Computed values

Crystal & Case & Method & Remark & TS Zn···C distance (bond cleavage) [Å] & Absolute value of the transition-state imaginary frequency, frozen slab [cm⁻¹] & net QTAIM charge on the adsorbate in the transition state [e] & ZPE correction to E$_a$,fwd [eV] \\
\hline
dissociation of adsorbed Zn(C$_2$H$_5$)$_2$ into adsorbed Zn(C$_2$H$_5$) and adsorbed C$_2$H$_5$ on Mo(110) bearing 2.3 acetylacetonate ligands per nm² & 1.75 nm² cell, acac: acetylacetonate & rev-vdW-DF2 & the layer has a lower arrangement that the search missed & 2.37 & 151 & -0.31 & -0.02 \\